Computed values

According to DFT-r2SCAN, LaNi3GaB (P6/mmm) has a worst-axis resistivity scaling figure of merit ρ0 × λ of 21.8 ×10⁻¹⁶ Ω m².